Calculations on rhombohedral TbCu3S3 (space group R-3) with r2SCAN (remark: 4f moments left out) yield a net spin moment of 0.00 μB per atom.
Calculations on tetragonal AgAl3As2Te2 (space group P-4m2) with HSEsol, of the electrons alone, at long wavelengths yield a birefringence of 0.053 and a RI of 2.800.